{"formula": "hexagonal Al₂Au₄Mg", "sg": "P6₃/mmc", "xc": "r²SCAN", "elastic tensor component C11 [GPa]": 158, "elastic tensor component C12 [GPa]": 124, "elastic tensor component C13 [GPa]": 85.5, "elastic tensor component C33 [GPa]": 208, "elastic tensor component C44 [GPa]": 23.2}
{"formula": "orthorhombic MnZr₅", "sg": "Cmmm", "xc": "r²SCAN", "number of electrons in occupied 4d states per Zr atom": 3.1, "zirconium 4d band centre (filled states only, Fermi level at zero) [eV]": -1.59, "number of electrons in occupied 3d states per Mn atom": 6.0, "manganese 3d band centre (filled states only, Fermi level at zero) [eV]": -1.28}